Simulation summary

Calculations on potassium fluoroselenite (KSeO₂F) (P2₁/m) (+0.8% uniaxial deformation along [100]) with MN15 yield a calculated band gap of 7.19 eV.
With hybrid DFT (HSE06), we obtain for α-magnesium dihydride (at 1.5 gigapascals) a calculated band gap of 4.95 eV.